Simulation summary

Si self-diffusion along the Σ19 (331)[1-10] symmetric tilt grain boundary in diamond-cubic Si (defect charge state 0) was studied in HSE06 hybrid DFT (remark: not checked against measurements), where its Si self-interstitial formation energy equals 2.86 eV.